Calculated properties

orthorhombic LuMn2SiC (space group Cmcm) | DFT (r2SCAN) | mass density: 8.02 g/cm^3 | signed distance to the hull of all other phases (positive above): -28 meV/atom | E_coh: 5.11 eV atom⁻¹ | electronic density of states at the Fermi level N(EF): 0.40 per eV per atom
YFe2O4 (space group R-3m) | r2SCAN+rVV10 | largest local moment: 3.54 Bohr magnetons | magnetization: 0.00 T | magnitude of the spin polarization at the Fermi level: 0.0 %
orthorhombic Sr2C6(CO3)I2 (space group Amm2) | r2SCAN+rVV10 | magnetic moment per atom: 0.00 μ_B/atom
cubic U16O31 (space group I-43m) | r2SCAN+U | cell volume per atom: 14.1 Å³ per atom
tetragonal Lu2Pt2Sn (space group P4_2/mnm) | DFT (r2SCAN) | E_form: -1.19 eV atom⁻¹
trigonal Gd4Cd2As5 (space group P-3m1) | DFT (r2SCAN) | largest local moment: 7.05 Bohr magnetons | magnetization: 0.00 T | magnitude of the spin polarization at the Fermi level: 0.0 % | energy of the lowest non-ferromagnetic order relative to the ferromagnetic state: -7 meV per magnetic atom
cubic LiScPtZn (space group F-43m) | DFT (r2SCAN) | DOS(EF)/(mean DOS on the fuller side): 2.28 | average electronic DOS on the fuller side of EF: 0.39 per eV per atom
TlIF6 (space group R3) | r2SCAN, harmonic | r2SCAN wavenumber of the lowest Γ-point optical phonon (negative when imaginary): 46 1/cm | highest zone-centre mode frequency from r²SCAN, neglecting LO–TO splitting: 590 1/cm | lowest cell-doubling phonon frequency (r2SCAN, negative if imaginary): -12 1/cm | softest unstable phonon frequency calculated with the r2SCAN functional (negative, or 0 if there is none): -12 1/cm | r²SCAN maximum phonon frequency ω_max: 614 1/cm
tetragonal Ta5ZnB2 (space group I4/mcm) | DFT (PBE) | mass density: 14.31 g/cm^3 | signed distance to the hull of all other phases (positive above): 72 meV/atom | E_coh: 7.16 eV atom⁻¹ | electronic density of states at the Fermi level N(EF): 0.59 per eV per atom
scheelite LiErF4 | DFT (r2SCAN) (remark: 4f moments left out) | magnetic moment per atom: 0.00 μ_B/atom
tetragonal Li2ZrWN4 (space group I-4) | DFT (r2SCAN) | computed band-gap energy: 2.36 eV
hexagonal GdAlSi (space group P-6m2) | DFT (r2SCAN) | magnetic moment per atom: 0.00 μ_B/atom
rhombohedral ScBO3 (space group R32) | DFT (r2SCAN) | magnetic moment per atom: 0.00 μ_B/atom
monoclinic Cs2MgGeS4 (space group C2) | DFT (PBE) | magnetic moment per atom: 0.00 μ_B/atom
rhombohedral AlThTe3 (space group R-3) | r2SCAN+rVV10 | mass density: 5.93 g/cm^3 | signed distance to the hull of all other phases (positive above): 130 meV/atom | E_coh: 4.42 eV atom⁻¹
trigonal TlOH (space group P-3m1) | rev-vdW-DF2 | computed isolated monolayer bandgap: 2.35 eV